DFT results

Ag₂SiSe₃ (P2₁/c), N-for-Se substitution, 4e site at (0.34, 0.18, 0.02), most favorable growth conditions for the defect
functional: r2SCAN with HSE06 band edges
defect formation energy of the 0 charge state for E_F at the valence band edge: 2.32 eV
defect formation energy of the -1 charge state for E_F at the valence band edge: 2.45 eV